Calculated properties

Task: estimate the r2SCAN result for La6PdAu2C in P21/c.
Answer: electron occupation of the 5d subshell per gold atom 9.5, mean energy of the filled gold 5d states measured from the Fermi level -4.91 eV, electron occupation of the 2p subshell per carbon atom 3.1 and mean energy of the filled carbon 2p states measured from the Fermi level -1.86 eV

Q: What does r2SCAN+U give for CdInPuBr6 in P-31c, No. 163?
A: The electron occupation of the 5f subshell per plutonium atom is 5.2, the band center ε_5f − E_VBM of occupied Pu states is -0.85 eV, the electron occupation of the 4p subshell per bromine atom is 5.4 and the band center ε_4p − E_VBM of occupied Br states is -2.28 eV.

Q: What does r2SCAN+U give for Na2Mn(SO4)2·2H2O in P21/c?
A: The electron occupation of the 3d subshell per manganese atom is 5.2, the band center ε_3d − E_VBM of occupied Mn states is -1.97 eV, the electron occupation of the 1s subshell per hydrogen atom is 0.4, the band center ε_1s − E_VBM of occupied H states is -8.16 eV, the electron occupation of the 3p subshell per sulfur atom is 1.2 and the band center ε_3p − E_VBM of occupied S states is -7.05 eV.

Task: estimate the r2SCAN+rVV10 result for Hg3Ta2(SO4)F10 in Fdd2, No. 43.
Answer: electron occupation of the 2p subshell per oxygen atom 4.9, band center ε_2p − E_VBM of occupied O states -4.28 eV, electron occupation of the 2p subshell per fluorine atom 5.5 and band center ε_2p − E_VBM of occupied F states -4.38 eV

Task: estimate the r2SCAN+U result for CuTiF6 in I4/mmm, No. 139.
Answer: electron occupation of the 3d subshell per copper atom 9.0, band center ε_3d − E_VBM of occupied Cu states -2.75 eV, electron occupation of the 3d subshell per titanium atom 1.7, band center ε_3d − E_VBM of occupied Ti states -3.85 eV, electron occupation of the 2p subshell per fluorine atom 5.6 and band center ε_2p − E_VBM of occupied F states -2.78 eV

Task: estimate the r2SCAN result for Sc2Pt4GaAl in P-3m1.
Answer: electron occupation of the 3d subshell per scandium atom 1.7, mean energy of the filled scandium 3d states measured from the Fermi level -2.58 eV, electron occupation of the 5d subshell per platinum atom 9.0, mean energy of the filled platinum 5d states measured from the Fermi level -3.68 eV, electron occupation of the 4s subshell per gallium atom 1.3 and mean energy of the filled gallium 4s states measured from the Fermi level -7.08 eV

Task: estimate the r2SCAN result for ScRu2Al in P4/mmm, No. 123.
Answer: electron occupation of the 3d subshell per scandium atom 1.8, mean energy of the filled scandium 3d states measured from the Fermi level -2.17 eV, electron occupation of the 4d subshell per ruthenium atom 7.5, mean energy of the filled ruthenium 4d states measured from the Fermi level -1.84 eV, electron occupation of the 3p subshell per aluminum atom 2.1 and mean energy of the filled aluminum 3p states measured from the Fermi level -2.87 eV

Task: estimate the r2SCAN result for UNi2 in P63/mmc.
Answer: electron occupation of the 6d subshell per uranium atom 3.2, mean energy of the filled uranium 6d states measured from the Fermi level -3.09 eV, electron occupation of the 5f subshell per uranium atom 2.9, mean energy of the filled uranium 5f states measured from the Fermi level -1.15 eV, electron occupation of the 3d subshell per nickel atom 8.7 and mean energy of the filled nickel 3d states measured from the Fermi level -2.40 eV

Q: What does r2SCAN give for Zr3CTe3 in P2_1/m, No. 11?
A: The electron occupation of the 4d subshell per zirconium atom is 2.9, the electron occupation of the 2p subshell per carbon atom is 3.3, the mean energy of the filled carbon 2p states measured from the Fermi level is -3.31 eV, the electron occupation of the 5s subshell per tellurium atom is 1.8, the mean energy of the filled tellurium 5s states measured from the Fermi level is -11.24 eV and the electron occupation of the 5p subshell per tellurium atom is 4.4.

Task: estimate the r2SCAN result for Cs6Bi4O9 in P-1, No. 2.
Answer: electron occupation of the 2p subshell per oxygen atom 5.1 and band center ε_2p − E_VBM of occupied O states -1.47 eV

Task: estimate the r2SCAN+U result for K2Np3O8(SeO3)2 in P-1.
Answer: electron occupation of the 3p subshell per potassium atom 6.0, band center ε_3p − E_VBM of occupied K states -11.43 eV, electron occupation of the 6d subshell per neptunium atom 1.6, band center ε_6d − E_VBM of occupied Np states -3.48 eV, electron occupation of the 5f subshell per neptunium atom 3.6 and band center ε_5f − E_VBM of occupied Np states -1.61 eV

Task: estimate the r2SCAN result for Rb2Ni2PdS4 in Fmmm, No. 69.
Answer: electron occupation of the 3p subshell per sulfur atom 4.7 and band center ε_3p − E_VBM of occupied S states -3.44 eV

Task: estimate the r2SCAN result for Sr2Au4Al3Sn in P-4m2, No. 115.
Answer: electron occupation of the 5p subshell per tin atom 3.1 and mean energy of the filled tin 5p states measured from the Fermi level -3.30 eV

Q: What does r2SCAN give for CaSe2O6 in P21/c?
A: The electron occupation of the 4p subshell per selenium atom is 1.8, the band center ε_4p − E_VBM of occupied Se states is -4.85 eV, the electron occupation of the 2p subshell per oxygen atom is 4.9 and the band center ε_2p − E_VBM of occupied O states is -2.26 eV.

Task: estimate the r2SCAN result for Pd7Al3 in C2/m, No. 12.
Answer: electron occupation of the 4d subshell per palladium atom 9.4, mean energy of the filled palladium 4d states measured from the Fermi level -3.21 eV, electron occupation of the 3p subshell per aluminum atom 2.0 and mean energy of the filled aluminum 3p states measured from the Fermi level -4.03 eV

Task: estimate the r2SCAN+rVV10 result for MgGe2Te3 in Immm.
Answer: electron occupation of the 4s subshell per germanium atom 1.9, band center ε_4s − E_VBM of occupied Ge states -7.52 eV, electron occupation of the 4p subshell per germanium atom 2.1, electron occupation of the 5s subshell per tellurium atom 1.8, band center ε_5s − E_VBM of occupied Te states -11.46 eV and electron occupation of the 5p subshell per tellurium atom 4.5

Q: What does r2SCAN+rVV10 give for NaBiGeCl6 in P4_2nm, No. 102?
A: The electron occupation of the 6s subshell per bismuth atom is 2.0, the band center ε_6s − E_VBM of occupied Bi states is -9.66 eV, the electron occupation of the 6p subshell per bismuth atom is 1.8, the electron occupation of the 4s subshell per germanium atom is 2.0, the band center ε_4s − E_VBM of occupied Ge states is -5.74 eV and the electron occupation of the 4p subshell per germanium atom is 1.5.

Task: estimate the r2SCAN result for Nb3Zn3C in Fd-3m, No. 227.
Answer: electron occupation of the 4d subshell per niobium atom 4.4, mean energy of the filled niobium 4d states measured from the Fermi level -2.47 eV, electron occupation of the 3d subshell per zinc atom 9.9, mean energy of the filled zinc 3d states measured from the Fermi level -7.43 eV, electron occupation of the 2p subshell per carbon atom 3.2 and mean energy of the filled carbon 2p states measured from the Fermi level -4.22 eV

Q: What does r2SCAN give for MgTaCoRu in F-43m, No. 216?
A: The electron occupation of the 5d subshell per tantalum atom is 4.0, the mean energy of the filled tantalum 5d states measured from the Fermi level is -2.82 eV, the electron occupation of the 3d subshell per cobalt atom is 7.9, the mean energy of the filled cobalt 3d states measured from the Fermi level is -1.86 eV, the electron occupation of the 4d subshell per ruthenium atom is 7.6 and the mean energy of the filled ruthenium 4d states measured from the Fermi level is -2.62 eV.

Q: What does r2SCAN give for CdGeO3 perovskite?
A: The electron occupation of the 4d subshell per cadmium atom is 9.9, the band center ε_4d − E_VBM of occupied Cd states is -6.34 eV, the electron occupation of the 4s subshell per germanium atom is 0.6, the band center ε_4s − E_VBM of occupied Ge states is -8.10 eV, the electron occupation of the 4p subshell per germanium atom is 1.0 and the band center ε_4p − E_VBM of occupied Ge states is -5.19 eV.

Q: What does r2SCAN give for Ba6RhP in R-3, No. 148?
A: The electron occupation of the 5p subshell per barium atom is 6.0, the mean energy of the filled barium 5p states measured from the Fermi level is -14.33 eV, the electron occupation of the 4d subshell per rhodium atom is 9.1, the mean energy of the filled rhodium 4d states measured from the Fermi level is -1.71 eV, the electron occupation of the 3p subshell per phosphorus atom is 5.0 and the mean energy of the filled phosphorus 3p states measured from the Fermi level is -1.95 eV.

Q: What does r2SCAN+rVV10 give for ZnSn2Bi in R3m, No. 160?
A: The electron occupation of the 6s subshell per bismuth atom is 1.8, the mean energy of the filled bismuth 6s states measured from the Fermi level is -10.87 eV, the electron occupation of the 6p subshell per bismuth atom is 3.1 and the mean energy of the filled bismuth 6p states measured from the Fermi level is -2.87 eV.

Task: estimate the r2SCAN+U+rVV10 result for K2WBr2Cl4 in I4/m.
Answer: electron occupation of the 3p subshell per potassium atom 6.0, band center ε_3p − E_VBM of occupied K states -12.21 eV, electron occupation of the 5d subshell per tungsten atom 4.2, electron occupation of the 4p subshell per bromine atom 5.5, band center ε_4p − E_VBM of occupied Br states -1.69 eV and electron occupation of the 3p subshell per chlorine atom 5.5

Task: estimate the r2SCAN+rVV10 result for Ga3Cl7 in Pna2_1, No. 33.
Answer: electron occupation of the 4s subshell per gallium atom 1.2, band center ε_4s − E_VBM of occupied Ga states -4.53 eV, electron occupation of the 4p subshell per gallium atom 1.2, electron occupation of the 3p subshell per chlorine atom 5.4 and band center ε_3p − E_VBM of occupied Cl states -2.06 eV

Task: estimate the r2SCAN result for CaScP in I4/mmm, No. 139.
Answer: electron occupation of the 3d subshell per scandium atom 2.0, mean energy of the filled scandium 3d states measured from the Fermi level -1.81 eV, electron occupation of the 3p subshell per phosphorus atom 4.6 and mean energy of the filled phosphorus 3p states measured from the Fermi level -3.54 eV

Task: estimate the r2SCAN result for Ti2Pd6Pt in C2/m, No. 12.
Answer: electron occupation of the 3d subshell per titanium atom 2.6, mean energy of the filled titanium 3d states measured from the Fermi level -2.50 eV, electron occupation of the 4d subshell per palladium atom 9.3, mean energy of the filled palladium 4d states measured from the Fermi level -3.13 eV, electron occupation of the 5d subshell per platinum atom 9.0 and mean energy of the filled platinum 5d states measured from the Fermi level -3.59 eV

Q: What does r2SCAN+rVV10 give for C6H6CuN8O4 in P2_1/c, No. 14?
A: The electron occupation of the 3d subshell per copper atom is 9.3, the band center ε_3d − E_VBM of occupied Cu states is -2.15 eV, the electron occupation of the 2p subshell per carbon atom is 2.3, the band center ε_2p − E_VBM of occupied C states is -6.17 eV, the electron occupation of the 2p subshell per oxygen atom is 4.7 and the band center ε_2p − E_VBM of occupied O states is -3.46 eV.

Task: estimate the r2SCAN+rVV10 result for Tl2ZrBr4Cl2 in C2/m, No. 12.
Answer: electron occupation of the 6s subshell per thallium atom 2.0, band center ε_6s − E_VBM of occupied Tl states -3.10 eV, electron occupation of the 6p subshell per thallium atom 0.7, electron occupation of the 4d subshell per zirconium atom 2.5, electron occupation of the 4p subshell per bromine atom 5.3 and band center ε_4p − E_VBM of occupied Br states -1.35 eV

Task: estimate the r2SCAN result for Pt5TlSi in P4/mmm.
Answer: electron occupation of the 5d subshell per platinum atom 9.0, mean energy of the filled platinum 5d states measured from the Fermi level -3.05 eV, electron occupation of the 6s subshell per thallium atom 1.3, mean energy of the filled thallium 6s states measured from the Fermi level -7.38 eV, electron occupation of the 6p subshell per thallium atom 2.1 and mean energy of the filled thallium 6p states measured from the Fermi level -4.25 eV

Q: What does r2SCAN give for Sr3Ca2Cu in Immm, No. 71?
A: The electron occupation of the 3d subshell per copper atom is 9.9 and the mean energy of the filled copper 3d states measured from the Fermi level is -3.15 eV.

Task: estimate the r2SCAN result for LaFeC in C2/m.
Answer: electron occupation of the 5d subshell per lanthanum atom 2.2, mean energy of the filled lanthanum 5d states measured from the Fermi level -2.31 eV, electron occupation of the 4f subshell per lanthanum atom 0.2, mean energy of the filled lanthanum 4f states measured from the Fermi level -1.97 eV, electron occupation of the 3d subshell per iron atom 6.7 and mean energy of the filled iron 3d states measured from the Fermi level -2.74 eV

Q: What does r2SCAN give for La2RuAl in Cm, No. 8?
A: The electron occupation of the 3p subshell per aluminum atom is 1.9 and the mean energy of the filled aluminum 3p states measured from the Fermi level is -2.13 eV.